DFT results

When Co<sub>5</sub>PtNi<sub>2</sub> in #139 is calculated with EAM (force field), the V/N is 11.4 Å³ per atom.
When V<sub>2</sub>PdLi in #123 is calculated with GGA-PBEsol (remark: doubtful: the cell is unstable against strain in DFT), the C<sub>11</sub> is 120.5 GPa, the C<sub>12</sub> is 196.2 GPa, the C<sub>13</sub> is 111.7 GPa, the C<sub>33</sub> is 212.3 GPa and the C<sub>44</sub> is 70.66 GPa.
When n-butane (C<sub>4</sub>H<sub>10</sub>) (at 1 GPa) is calculated with GLLB-SC (remark: doubtful), the average electron effective mass is 2.07 mₑ.
When Zr<sub>4</sub>Pt<sub>7</sub>Ge<sub>6</sub> in #229 (at 2.5 GPa) is calculated with r²SCAN, the V/N is 16.7 Å³ per atom.
We ran PBEsol+DMFT on Fe<sub>2</sub>Pd<sub>3</sub>Ni in #12 and found that its highest long-lived on-site d-electron moment in the paramagnetic (PM) phase is 2.822 μB and its largest instantaneous d-shell magnetic moment is 2.958 μB.
When Nb8Rh in Fmmm is calculated with r²SCAN+SOC, the V/N is 17.4 Å³ per atom.
When β-Y<sub>2</sub>NCl<sub>3</sub> (uniaxially strained by +1.2% along [010]) is calculated with GGA-PBEsol, the hole conductivity effective mass (directional harmonic mean) is 2.358 mₑ, the E(ε) − E(0) is 0.821 meV atom⁻¹ and the tension-positive uniaxial stress is 1.020 GPa.
We ran r²SCAN on Pd<sub>3</sub>Si<sub>4</sub> in #166 and found that its a-axis length is 3.799 angstrom, its c-axis lattice parameter is 26.47 angstrom, its theoretical density is 6.498 g/cm³, its nearest-neighbor distance averaged over all atoms is 2.482 angstrom, its d<sub>min</sub>(Si–first shell) is 2.444 angstrom and its distance from silicon to the furthest atom in its first coordination sphere is 2.591 angstrom.
We ran GGA-PBEsol on Na<sub>4</sub>BaAs<sub>2</sub> in #166 (+3% biaxial strain in (10-10), no Poisson relaxation) and found that its hole conductivity effective mass (directional harmonic mean) is 0.182 mₑ, its E(ε) − E(0) is 8.767 meV atom⁻¹ and its mean in-plane stress σ<sub>∥</sub> (positive = tensile) is 1.662 GPa.
We ran GGA-PBEsol on ordered Ba<sub>0.5</sub>Sr<sub>0.5</sub>GaCl<sub>5</sub> in #44 and found that its V/N is 25.5 Å³ per atom.
When Sc<sub>3</sub>SbO<sub>3</sub> in #12 is calculated with SevenNet-l3i5 (machine-learned potential), the bulk elastic modulus is 82 GPa.
When Mo<sub>3</sub>GeSi<sub>5</sub> in #107 (biaxially strained by +2% in the (110) plane) is calculated with GGA-PBEsol, the N(E) within ~0.2 eV of E<sub>F</sub> is 0.116 states/eV per atom, the E(ε) − E(0) is 16.88 meV atom⁻¹ and the mean in-plane stress σ<sub>∥</sub> (positive = tensile) is 9.574 GPa.
When orthorhombic HfGeW2Si2 in Amm2 is calculated with GGA-PBEsol, the V/N is 15.3 Å³ per atom.
We ran HSE on FePt<sub>2</sub>Rh in #119 and found that its magnetization M is 1.32 μB/atom.
We ran r²SCAN on YNi<sub>2</sub>Zn in #51 ([100]–[001] shear strain: +3.6%) and found that its nearest-neighbor distance averaged over all atoms is 2.505 angstrom, its d<sub>min</sub>(Ni–first shell) is 2.424 angstrom and its distance from nickel to the furthest atom in its first coordination sphere is 2.953 angstrom.
When KSc<sub>2</sub>Cl<sub>6</sub> in #162 is calculated with LDA, the calculated bandgap energy is 0.00 eV.
We ran HISS on Co<sub>6</sub>PtNi<sub>2</sub> in #164 (remark: doubtful: the run may have ended in a false, metastable or unconverged electronic or spin state) and found that its magnetization M is 1.60 μB/atom.
We ran r²SCAN on Cu<sub>2</sub>ZnVS<sub>4</sub> in #121 and found that its calculated bandgap energy is 0.00 eV.
When IrF<sub>3</sub> in #167 is calculated with optB88-vdW, the calculated minimum direct energy gap is 1.303 eV.
When NaBrF<sub>6</sub> in #166 is calculated with r²SCAN (remark: doubtful), the average electron effective mass is 1.78 mₑ.
When chalcopyrite CuGaS<sub>2</sub> (uniaxially strained by +1.5% along [100]) is calculated with HSE, the c-axis lattice parameter is 10.48 angstrom, the theoretical density is 4.302 g/cm³, the nearest-neighbor distance averaged over all atoms is 2.304 angstrom, the d<sub>min</sub>(Cu–first shell) is 2.332 angstrom, the distance from copper to the furthest atom in its first coordination sphere is 2.333 angstrom and the average lateral strain is -0.349 %. Experiment gives unstrained CuGaS2 (I-42d) a density of 4.45 g/cm³ (single crystal). Experiment gives unstrained CuGaS2 (chalcopyrite, I-42d) a = 5.36, c = 10.49 Å (298 K).
When C<sub>3</sub>H<sub>12</sub>AlN in #160 (at 3 GPa) is calculated with HISS (remark: doubtful), the hole conductivity effective mass (directional harmonic mean) is 2.758 mₑ.
When MnRu in #221 is calculated with HSE (remark: doubtful), the calculated bandgap energy is 0.00 eV.
We ran r²SCAN+SOC on TaPd2In in P4/mmm (on the lattice of ZrPd2In) and found that its N(E) within ~0.2 eV of E<sub>F</sub> is 0.663 states/eV per atom and its mean Fermi speed is 3.447 10⁵ m/s.